DFT results

formula	theory	remark	result
elementary step Al(CH3)Cl* + * → Al(CH3)* + Cl* on Ru(0001)	optB88-vdW//rev-vdW-DF2	the same calculation in rev-vdW-DF2 missed its lab check	activation energy (Ea) relative to the adsorbed reactant state 0.03 eV
dissociation step *CCCC → *CCC + *C on the (211) facet of Ir	r²SCAN+rVV10//rev-vdW-DF2	the same calculation in rev-vdW-DF2 missed its lab check	activation energy (Ea) relative to the adsorbed reactant state 1.23 eV
the reaction C2H2* → 2 CH* on Rh(211)	rev-vdW-DF2	this method missed its lab check; a much lower path may exist	activation energy (Ea) relative to the adsorbed reactant state 1.20 eV; transition-state energy relative to the gas-phase reactant -1.95 eV
elementary step C2H2* + * → CHC* + H* on Mo(110)	optB88-vdW//rev-vdW-DF2	the same calculation in rev-vdW-DF2 missed its lab check	activation energy (Ea) relative to the adsorbed reactant state 1.10 eV; transition-state energy relative to the gas-phase reactant -2.88 eV
the reaction CH3C(CH2)NC(CH3)N* → CH3C(CH2)N* + CH3CN* on Cu(111)	rev-vdW-DF2	this method missed its lab check	activation energy (Ea) relative to the adsorbed reactant state 1.19 eV
the reaction SiCl2OC(CH3)(CHC(CH3)(O))* → SiClOC(CH3)(CHC(CH3)(O))* + Cl* on Co/Si-terminated CoSi(100)	rev-vdW-DF2	this method missed its lab check	activation energy (Ea) relative to the adsorbed reactant state 0.33 eV